DFT results

crystal  symmetry  experiment  functional  remark  result
AgTaF6 (silver hexafluorotantalate)  P-31c  -  r²SCAN  -  ε∞ 2.31; lattice contribution to the static dielectric constant 3.63; refractive index n 1.52; birefringence 0.037; sub-bandgap reflectance 0.043; αe 9.51 Å³ per formula unit
CaTiO3  Imma  CaTiO3 (Pnma): electronic permittivity 6 (square of refractive index); CaTiO3 (perovskite, Pnma): refractive index 2.34 (at 589 nm), size of the birefringence 0.017 (at 589 nm)  r²SCAN  has imaginary modes  ε∞ 5.63; refractive index n 2.37; birefringence 0.012; sub-bandgap reflectance 0.166; αe 8.11 Å³ per formula unit; highest longitudinal-optic (LO) polar mode frequency 799 1/cm
Ge3O4  Pbam  -  r²SCAN  -  ε∞ 5.03; lattice contribution to the static dielectric constant 8.98; refractive index n 2.24; birefringence 0.366; sub-bandgap reflectance 0.147; αe 12.4 Å³ per formula unit
calcium indium arsenide Ca3In2As4  Pnnm  -  r²SCAN and r²SCAN+rVV10  -  ε∞ 10.4; lattice contribution to the static dielectric constant 8.93; refractive index n 3.22; birefringence 0.086; sub-bandgap reflectance 0.277; αe 41.5 Å³ per formula unit
RbGeBr3 (rubidium germanium tribromide)  Pna21  -  r²SCAN and r²SCAN+rVV10  -  ε∞ 4.06; lattice contribution to the static dielectric constant 5.12; refractive index n 2.01; birefringence 0.052; sub-bandgap reflectance 0.113; αe 20.4 Å³ per formula unit
zircon-type holmium vanadate  -  -  r²SCAN  -  ε∞ 4.00; lattice contribution to the static dielectric constant 7.05; refractive index n 2.00; birefringence 0.190; sub-bandgap reflectance 0.111; αe 9.38 Å³ per formula unit
LiLuF4 (LuLF)  I41/a  refractive index 1.49 (single crystal, at 1000 nm, along c)  r²SCAN  -  ε∞ 2.28; lattice contribution to the static dielectric constant 5.35; refractive index n 1.51; birefringence 0.028; sub-bandgap reflectance 0.041; αe 4.90 Å³ per formula unit
strontium manganese hafnium nitride SrMnHfN3  P21/m  -  HSE  -  ε∞ 6.73; refractive index n 2.59; birefringence 0.653; sub-bandgap reflectance 0.197; αe 14.3 Å³ per formula unit
CaCrO4  Cmcm  -  r²SCAN  -  ε∞ 3.14; lattice contribution to the static dielectric constant 5.11; refractive index n 1.77; birefringence 0.074; sub-bandgap reflectance 0.078; αe 9.06 Å³ per formula unit
barium zinc vanadium oxide BaZn2V2O8  P-3  -  r²SCAN  -  ε∞ 3.22; lattice contribution to the static dielectric constant 5.21; refractive index n 1.79; birefringence 0.034; sub-bandgap reflectance 0.081; αe 22.1 Å³ per formula unit
Ca2VO4Cl  Pbcm  -  HSE  -  ε∞ 3.21; refractive index n 1.79; birefringence 0.028; sub-bandgap reflectance 0.081; αe 12.5 Å³ per formula unit
cadmium scandium selenide CdSc2Se4  Fd-3m  -  r²SCAN and r²SCAN+rVV10  -  ε∞ 7.61; lattice contribution to the static dielectric constant 7.90; refractive index n 2.76; birefringence 0.000; sub-bandgap reflectance 0.219; αe 29.1 Å³ per formula unit